Simulation summary

According to LAK on r2SCAN geometries, an In atom (bonded to 6 O; 2.63 Å from the defect) at interstitial H (charge -1; as a hydroxyl; nearest metals In at 2.6 Å, Zn at 2.6 Å, In at 2.6 Å, In at 2.6 Å and Zn at 2.7 Å) in amorphous In-Ga-Zn-O (In:Ga:Zn = 2:1:1) (remark: such values missed their lab check, which had only other elements; a learned potential made the glass; it may ionize in a larger cell; metals trap two of the electrons, and in HSE06 such forms are almost never as stable as charge +1) has a nuclear quadrupole interaction constant C_Q(¹¹⁵In) of -222 MHz.

According to LAK on r2SCAN geometries, an In atom (bonded to 5 O; 3.51 Å from the defect) at an O vacancy holding one H (charge -1; as H on metal; the missing O was bonded to 4 In; nearest metals In at 2.1 Å, In at 2.3 Å, In at 2.3 Å, In at 2.6 Å and Ga at 3.1 Å) in amorphous ternary oxide containing indium and gallium in a mole ratio of 1 to 1 (remark: such values missed their lab check, which had only other elements; a learned potential made the glass; it may ionize in a larger cell; metals trap two of the electrons, and in HSE06 such forms are almost never as stable as charge +1) has a nuclear quadrupole interaction constant C_Q(¹¹⁵In) of -185 MHz.

According to LAK on r2SCAN geometries, an In atom (bonded to 5 O; to 6 O without the defect; 2.49 Å from the defect) at an O vacancy holding one H (charge +1; as H on metal; the missing O was bonded to 3 In and 1 Zn; nearest metals In at 1.9 Å, In at 2.5 Å, In at 2.5 Å, Zn at 2.6 Å and In at 3.3 Å) in amorphous In-Ga-Zn-O (In:Ga:Zn = 5:1:3) (remark: such values missed their lab check, which had only other elements; a learned potential made the glass; includes a lasting rearrangement of the glass) has a nuclear quadrupole interaction constant C_Q(¹¹⁵In) of 225 MHz.

At the DFT (r2SCAN) level, an In atom (bonded to 5 O; 3.93 Å from the defect) at an O vacancy (charge +2; the missing O was bonded to 2 In and 2 Ga; nearest metals Ga at 2.2 Å, In at 2.3 Å, In at 2.5 Å, Ga at 2.8 Å and Zn at 3.3 Å) in amorphous In-Ga-Zn-O (In:Ga:Zn = 4:1:1) (remark: such values missed their lab check, which had only other elements; a learned potential made the glass; includes a lasting rearrangement of the glass) shows a nuclear quadrupole interaction constant C_Q(¹¹⁵In) of 203 MHz and an asymmetry parameter η of the electric field gradient tensor of 0.12.

According to HSE06 on r2SCAN geometries, an In atom (bonded to 6 O; 3.66 Å from the defect) at interstitial H (charge +1; as a hydroxyl; nearest metals Ga at 2.4 Å, In at 2.5 Å, In at 2.7 Å, In at 2.9 Å and In at 3.0 Å) in amorphous InGaZnO4 (remark: such values missed their lab check, which had only other elements; a learned potential made the glass) has a nuclear quadrupole interaction constant C_Q(¹¹⁵In) of 175 MHz.

At the HSE06 on r2SCAN geometries level, an In atom (bonded to 6 O; 3.64 Å from the defect) at interstitial H (charge -1; as a hydroxyl; nearest metals Zn at 2.3 Å, Ga at 2.4 Å, In at 2.6 Å, In at 2.6 Å and In at 2.9 Å) in amorphous In-Ga-Zn-O (In:Ga:Zn = 10:1:1) (remark: such values missed their lab check, which had only other elements; a learned potential made the glass; it may ionize in a larger cell; metals trap two of the electrons, and in HSE06 such forms are almost never as stable as charge +1; includes a lasting rearrangement of the glass; the sign means little, as η is near 1) shows a nuclear quadrupole interaction constant C_Q(¹¹⁵In) of -128 MHz.

At the LAK on r2SCAN geometries level, an In atom (with a share of the trapped electrons; neighbours O at 2.20, 2.21, 2.33, 2.37 and 2.39 Å; nearest metal In at 3.18 Å; 2.86 Å from the defect) at interstitial H (charge -1; as a hydroxyl; nearest metals Zn at 2.5 Å, In at 2.7 Å, In at 2.7 Å, In at 2.9 Å and Ga at 3.1 Å) in amorphous In-Ga-Zn-O (In:Ga:Zn = 4:2:3) (remark: such values missed their lab check, which had only other elements; a learned potential made the glass; it may ionize in a larger cell; metals trap two of the electrons, and in HSE06 such forms are almost never as stable as charge +1; the sign means little, as η is near 1) shows a nuclear quadrupole interaction constant C_Q(¹¹⁵In) of 83 MHz and an asymmetry parameter η of the electric field gradient tensor of 0.86.

According to DFT (r2SCAN), an In atom (bonded to 5 O at 2.09 to 2.24 Å) in amorphous In-Ga-Zn-O (In:Ga:Zn = 2:1:2) (defect-free, melt-quenched sample 3) (remark: such values missed their lab check, which had only other elements; a learned potential made the glass) has a nuclear quadrupole interaction constant C_Q(¹¹⁵In) of -165 MHz and an asymmetry parameter η of the electric field gradient tensor of 0.70.

At the LAK on r2SCAN geometries level, an In atom (bonded to 6 O; 3.41 Å from the defect) at interstitial H (charge -1; as a hydroxyl; nearest metals Zn at 2.3 Å, In at 2.5 Å, In at 2.8 Å, Zn at 2.8 Å and Ga at 3.1 Å) in amorphous In-Ga-Zn oxide (In:Ga:Zn = 1:1:2) (remark: such values missed their lab check, which had only other elements; a learned potential made the glass; it may ionize in a larger cell; metals trap two of the electrons, and in HSE06 such forms are almost never as stable as charge +1; includes a lasting rearrangement of the glass) shows a nuclear quadrupole interaction constant C_Q(¹¹⁵In) of 144 MHz.

According to HSE06 on r2SCAN geometries, an In atom (with a share of the trapped electrons; neighbours O at 2.12, 2.15, 2.28, 2.28 and 2.44 Å; nearest metal In at 3.09 Å; 2.09 Å from the defect) at an O vacancy (charge 0; the missing O was bonded to 3 In; nearest metals In at 1.7 Å, In at 2.1 Å, In at 2.3 Å, In at 3.3 Å and In at 4.0 Å) in amorphous In2O3 (remark: such values missed their lab check, which had only other elements; a learned potential made the glass; the structure isn't a minimum in HSE06; it may ionize in a larger cell) has a nuclear quadrupole interaction constant C_Q(¹¹⁵In) of -286 MHz and an asymmetry parameter η of the electric field gradient tensor of 0.83.

At the DFT (r2SCAN) level, an In atom (bonded to 6 O; to 5 O without the defect; 2.82 Å from the defect) at interstitial H (charge -1; as a hydroxyl; nearest metals Zn at 2.4 Å, Zn at 2.4 Å, Zn at 2.5 Å, In at 2.8 Å and In at 2.9 Å) in amorphous In-Ga-Zn oxide (In:Ga:Zn = 3:1:2) (remark: such values missed their lab check, which had only other elements; a learned potential made the glass; metals trap two of the electrons, and in HSE06 such forms are almost never as stable as charge +1) shows a nuclear quadrupole interaction constant C_Q(¹¹⁵In) of 218 MHz and an asymmetry parameter η of the electric field gradient tensor of 0.70.

At the HSE06 on r2SCAN geometries level, an In atom (bonded to 5 O; 2.32 Å from the defect) at an O vacancy (charge +2; the missing O was bonded to 4 In; nearest metals In at 2.0 Å, In at 2.2 Å, In at 2.3 Å, In at 3.0 Å and Ga at 3.2 Å) in amorphous ternary oxide containing indium and gallium in a mole ratio of 3 to 1 (remark: such values missed their lab check, which had only other elements; a learned potential made the glass) shows a nuclear quadrupole interaction constant C_Q(¹¹⁵In) of 171 MHz.

According to HSE06 on r2SCAN geometries, an In atom (bonded to 5 O; 2.80 Å from the defect) at interstitial H (charge -1; as a hydroxyl; nearest metals Zn at 2.5 Å, In at 2.7 Å, In at 2.8 Å, Ga at 2.9 Å and Zn at 2.9 Å) in amorphous In-Ga-Zn-O (In:Ga:Zn = 2:2:1) (remark: such values missed their lab check, which had only other elements; a learned potential made the glass; it may ionize in a larger cell; metals trap two of the electrons, and in HSE06 such forms are almost never as stable as charge +1; includes a lasting rearrangement of the glass) has a nuclear quadrupole interaction constant C_Q(¹¹⁵In) of 210 MHz.

At the HSE06 on r2SCAN geometries level, an In atom (bonded to 5 O; 2.74 Å from the defect) at interstitial H (charge +1; as a hydroxyl; nearest metals In at 2.5 Å, Ga at 2.6 Å, In at 2.7 Å, In at 2.7 Å and In at 2.8 Å) in amorphous In-Ga-Zn oxide (In:Ga:Zn = 3:1:1) (remark: such values missed their lab check, which had only other elements; a learned potential made the glass) shows a nuclear quadrupole interaction constant C_Q(¹¹⁵In) of 187 MHz.

At the HSE06 on r2SCAN geometries level, an In atom (bonded to 5 O and 1 H; to 6 O without the defect; 1.96 Å from the defect) at an O vacancy holding two H (charge 0; as two H on metals; the missing O was bonded to 3 In and 1 Ga; nearest metals Ga at 1.9 Å, In at 2.2 Å, In at 2.3 Å, In at 2.5 Å and In at 3.4 Å) in amorphous ternary oxide containing indium and gallium in a mole ratio of 2 to 1 (remark: such values missed their lab check, which had only other elements; a learned potential made the glass) shows a nuclear quadrupole interaction constant C_Q(¹¹⁵In) of -227 MHz.

At the HSE06 on r2SCAN geometries level, an In atom (bonded to 5 O at 2.05 to 2.17 Å) in amorphous ternary oxide containing indium and zinc in a mole ratio of 1 to 2 (defect-free, melt-quenched sample 1) (remark: such values missed their lab check, which had only other elements; a learned potential made the glass) shows a nuclear quadrupole interaction constant C_Q(¹¹⁵In) of 114 MHz.

According to LAK on r2SCAN geometries, an In atom (bonded to 6 O at 2.14 to 2.32 Å) in amorphous In-Zn oxide (In:Zn = 1:1) (defect-free, quenched sample 4) (remark: such values missed their lab check, which had only other elements; a learned potential made the glass) has a nuclear quadrupole interaction constant C_Q(¹¹⁵In) of -99 MHz.

At the LAK on r2SCAN geometries level, an In atom (bonded to 5 O; 1.91 Å from the defect) at an O vacancy (charge +2; the missing O was bonded to 1 In and 2 Ga; nearest metals In at 1.9 Å, Ga at 2.0 Å, Ga at 2.1 Å, In at 3.3 Å and In at 3.4 Å) in amorphous In-Ga oxide (In:Ga = 1:2) (remark: such values missed their lab check, which had only other elements; a learned potential made the glass; includes a lasting rearrangement of the glass; the sign means little, as η is near 1) shows a nuclear quadrupole interaction constant C_Q(¹¹⁵In) of -301 MHz.